Computed values

With PBEsol+D3, we obtain for ZnAu2Ca2(100) in P4/mbm, no. 127 (3.7 Å thick film) a work function Φ of 2.8 eV. Calculations on P substituting for O (site 2 of 2) in MgBi2O6 in P42/mnm (1 in 24) with r2SCAN (remark: doubtful) yield a net spin magnetic moment per cell of 1 Bohr magnetons and a maximum site-projected spin moment of 0.111 Bohr magnetons. With PET-OMat-S (machine-learned potential), we obtain for V_Cu[0] (site 1 of 2) in Cu6Mg6Ca in C2/m, no. 12 (26-atom supercell, referenced to the pure elements) a ΔEf of 0.9 eV. Calculations on NbPt2 in I4/mmm with vdW-DF-cx (remark: doubtful: it includes the strain energy of another functional's geometry) yield an E_form of -0.7 eV atom⁻¹. Calculations on W2Cr3Sc in Cm, no. 8 with PET-OMat-S (machine-learned potential) yield a K0 of 188 GPa. Calculations on CoIr3(100) in Imm2, no. 44 (5.4 Å thick film) with HSE06 yield a near-Fermi-level density of states (DOS, window half-width ≈ 0.2 eV) of 0.522 states/eV per atom, a spin polarization near EF of -0.79 % and a maximum site-projected spin moment of 2.459 Bohr magnetons. With rVV10, we obtain for ordered HfS0.25Se0.75Te in Pm, no. 6 a near-Fermi-level density of states (DOS, window half-width ≈ 0.4 eV) of 0.193 states/eV per atom. With HSE06, we obtain for IrMoZrHf(110) in F-43m, no. 216 (11.5 Å thick film) a near-Fermi-level density of states (DOS, window half-width ≈ 0.2 eV) of 0.650 states/eV per atom. Calculations on yttrium disulfide(010) in C2/m, no. 12 (6.4 Å thick film) with HISS+SOC yield an E_vac − E_VBM of 5.5 eV. With PBEsol, we obtain for Cl_I in a sheet of ordered AuBr0.5I0.5 (substitution level 1/9) (remark: doubtful) an E_vac − E_VBM of 4.8 eV. With r²SCAN+rVV10, we obtain for Ni_Ge in orthorhombic copper germanate (substitution level 1/6) (remark: not the ground state; doubtful) a length of lattice vector a of 8.242 angstrom, a lattice parameter b of 2.932 angstrom, a c lattice constant of 4.752 angstrom, a mean distance between the dopant and its 4 nearest neighbours of 1.835 angstrom and a ΔV/V (per-atom volumes) of -1.413 %. Calculations on Ir2NbYSb2(100) in Pmn2_1, no. 31 (8.9 Å thick film) with PBEsol yield a γ_surf of 1.7 J m⁻².